Q: What does rev-vdW-DF2 give for the band of the Sn-O stretch of OH bonded to Sn (the lower in wavenumber of 2 such; one mode per cell) at the reacting site before the step Sn-O-H* + HfCl4 → Sn-O-HfCl3* + HCl (earlier: SnCl4 binds at O-H and loses Cl as HCl, then H2O replaces the grafted group's Cl with OH, releasing HCl (three times)) on α-cristobalite SiO2(101) with a single-silanol density of 4.9 nm⁻² (computational cell 1.6 nm² in area)?
A: The average bond length for the stretching mode is 2.007 angstrom.